Computed values

When TaW3Nb2 (Cmm2, orthorhombic) is calculated with r²SCAN, the near-Fermi-level density of states (DOS, window half-width ≈ 0.2 eV) is 0.721 states/eV per atom, the direction-averaged ωp is 6.498 eV and the orientationally averaged ρλ figure of merit is 8.123 10⁻¹⁶ Ω m².
When BaMgAu2Ga2 (P-3m1, trigonal) is calculated with r²SCAN, the near-Fermi-level density of states (DOS, window half-width ≈ 0.2 eV) is 0.404 states/eV per atom, the direction-averaged ωp is 5.022 eV, the in-plane Drude plasma frequency is 6.113 eV, the orientationally averaged ρλ figure of merit is 16.56 10⁻¹⁶ Ω m² and the ρ0λ within the basal plane is 11.25 10⁻¹⁶ Ω m².